Calculated properties

Formula, Symmetry, System, Method, Remark, Highest-frequency Γ mode without LO–TO splitting [1/cm]
ordered Ga0.5Al0.5Te0.125Se0.875, "P3m1, No. 156", +2% axial strain along [11-20] at fixed cross-section, PET-MAD-S 1.6+D3(BJ) (machine-learned potential), without LO-TO splitting, 437